Calculated properties

With PBE+D3(BJ), we obtain for a sheet of InGaSeTe (180°-twisted bilayer with Se in the hollow position) (remark: doubtful) an EA of 3.77 eV.
With DFT-LDA, we obtain for a sheet of tungsten sulfide (WS₂) (bilayer, 0° twist, S atop S) an EA of 4.08 eV.
With r2SCAN+rVV10, we obtain for a sheet of MoS2 (two layers, parallel, S over a hollow) (remark: doubtful) an EA of 4.24 eV.
With DFT (PBE), we obtain for a sheet of MoSSe (2L, parallel, top-layer Se over bottom-layer S) (remark: doubtful) an EA of 5.02 eV.
Calculations on a sheet of cadmium iodide (CdI₂) (2L, parallel, top-layer I over bottom-layer Cd) with r2SCAN meta-GGA yield an EA of 3.93 eV.
Calculations on a sheet of Zn2PBr (two layers, parallel, Br over Zn) with revPBE+D3(BJ) (remark: doubtful) yield an EA of 3.77 eV.
With PBE+D3(BJ), we obtain for a sheet of hafnium selenide (HfSe₂) (double layer, interlayer rotation 180°, Se over a subsurface Se site) (remark: doubtful) an EA of 4.98 eV.
With optB88-vdW, we obtain for a sheet of InS (two layers, turned 180°, S over a hollow) an EA of 5.14 eV.
With rev-vdW-DF2, we obtain for a sheet of ordered In₀.₅Ga₀.₅S (remark: doubtful) an EA of 4.85 eV.
With optB88-vdW, we obtain for a sheet of MoSTe (remark: doubtful) an EA of 3.67 eV.
With r2SCAN+rVV10, we obtain for a sheet of cadmium chloride (CdCl₂) (bilayer, parallel stacking, Cl above subsurface Cl) an EA of 3.99 eV.
Calculations on a sheet of BiSbSe2Te (two layers, turned 180°, Se over Te) with PBE0@PBE (remark: doubtful) yield an EA of 4.20 eV.
Calculations on a sheet of gallium selenide (GaSe) (180°-twisted bilayer with Se in the hollow position) with r2SCAN meta-GGA yield an EA of 3.81 eV.
With optB88-vdW, we obtain for a sheet of SnBiSbTe₄ (remark: doubtful) an EA of 4.63 eV.
With DFT-LDA, we obtain for a sheet of BiSbSTe₂ (bilayer, 0° twist, Te atop Te) (remark: doubtful) an EA of 5.82 eV.
Calculations on a sheet of ZrSSe with HSE06 hybrid DFT (remark: doubtful) yield an EA of 4.91 eV.
Calculations on a sheet of zirconium sulfide (ZrS₂) (bilayer, parallel stacking, S above subsurface S) with HSE06 hybrid DFT yield an EA of 5.22 eV.
With HSE06@PBE, we obtain for a sheet of molybdenum telluride (MoTe₂) (remark: doubtful: the step to a band edge, which was taken from another method's bands, may not hold here) an EA of 3.32 eV.
Calculations on a sheet of tin zinc telluride (SnZnTe₂) with HSEsol (remark: doubtful) yield an EA of 4.61 eV.
With HSEsol, we obtain for a sheet of ZrSeTe (bilayer, 180° twist, Te on top of Zr) (remark: doubtful) an EA of 5.20 eV.
With DFT (PBE), we obtain for a sheet of PtO2 an EA of 5.28 eV.
Calculations on a sheet of InTe with HSE06 hybrid DFT yield an EA of 3.53 eV.
With PBE+D3(BJ), we obtain for a sheet of ZrNBr (2L, parallel, top-layer Br over bottom-layer N) an EA of 4.61 eV.
With HSE06@PBE, we obtain for a sheet of WSSe (bilayer, parallel stacking, S above a hollow site) (remark: doubtful) an EA of 2.97 eV.
Calculations on a sheet of tungsten telluride (WTe₂) (2L, parallel, top-layer Te over bottom-layer W) with rev-vdW-DF2 (remark: doubtful) yield an EA of 3.90 eV.
With HSE06 hybrid DFT, we obtain for a sheet of MoSeTe (bilayer, 180° twist, Te on top of Mo) (remark: doubtful) an EA of 4.69 eV.
With PBE+D3(BJ), we obtain for a sheet of InScSTe₂ (remark: doubtful) an EA of 4.63 eV.
Calculations on a sheet of Bi₂Se₂Te (2L, parallel, top-layer Se over bottom-layer Te) with PBE+D3(BJ) yield an EA of 4.78 eV.
Calculations on a sheet of SiSSe (double layer, interlayer rotation 180°, Se–Se eclipsed across the interface) with r2SCAN+D3(BJ) (remark: doubtful) yield an EA of 5.51 eV.
Calculations on a sheet of BeSiCS (2L, parallel, top-layer S over bottom-layer Be) with HSE06@PBE (remark: doubtful) yield an EA of 4.41 eV.
With HSE06 hybrid DFT, we obtain for a sheet of bismuth selenide (Bi₂Se₃) an EA of 4.86 eV.
With r2SCAN+D3(BJ), we obtain for a sheet of Sb2Se2Te (two layers, parallel, Se over Te) an EA of 4.62 eV.